crystal; space group; system; functional; remark; result; observed
CsCl-type NpAs; Pm-3m; -; r2SCAN; -; "density of states within about 0.2 eV of the Fermi energy 0.869 states/eV per atom; ⟨v_F⟩ 3.325 10⁵ m/s; electron spin polarization in an energy window around E_F 94.50 %; maximum atom-resolved spin moment 3.756 μB"; NpAs (Fm-3m): ordered moment = 2.5 μB (for Np, 4.2 K)
hexagonal Mo₃Ru₂Ni; P-6m2; -; HSE06; -; "density of states within about 0.2 eV of the Fermi energy 0.594 states/eV per atom; VRH shear modulus G 111.5 GPa; VRH-averaged elastic modulus E 296.4 GPa; c11 443.1 GPa; c12 262.9 GPa; c13 168.4 GPa"; -
Pd7PbP2; I4/mmm; +2.4% biaxial strain in the (001) plane; PBEsol; doubtful; density of states within about 0.2 eV of the Fermi energy 0.496 states/eV per atom; -
NbAg2; Immm; -; HISS; -; density of states within about 0.2 eV of the Fermi energy 0.237 states/eV per atom; -
rhombohedral Mg₄Rh₂CoAu; R-3m; -; LDA; -; "density of states within about 0.2 eV of the Fermi energy 0.812 states/eV per atom; electron spin polarization in an energy window around E_F -67.75 %; maximum atom-resolved spin moment 0.633 μB"; -
orthorhombic Ta₃GeN; Cmcm; -; r2SCAN; -; density of states within about 0.2 eV of the Fermi energy 0.395 states/eV per atom; -
tetragonal Sr₂Pt₃Sb₄; P-4m2; -; HSE06; -; density of states within about 0.2 eV of the Fermi energy 0.340 states/eV per atom; -
tetragonal TaNi₄Al₅; P4/mmm; -; LAK; -; density of states within about 0.2 eV of the Fermi energy 0.389 states/eV per atom; -